Simulation summary

## As1 Ge1 Si2 (No. 164)
r²SCAN+D4 results
atomic volume: 22 A^3/atom

## Al1 In1 S2 (No. 9)
r²SCAN+rVV10 results
formation energy: -0.9 eV atom⁻¹